{"formula": "MgHgZn2SeS3", "sg": "Cm", "xc": "OFR2", "enthalpy of formation [eV/atom]": -0.83}